Computed values

compound  symmetry  system  method  phonon frequency at 50% of cumulative κ$_{lat}$ (grain size 100 nm) [cm⁻¹]  phonon frequency at 90% of cumulative κ$_{lat}$ (grain size 100 nm) [cm⁻¹]
AlCmO$_3$  No. 167  at 600 K  DFT (r2SCAN)  252  568
Li$_2$PdP$_2$O$_7$  No. 74  at 300 K  DFT (r2SCAN)  65  224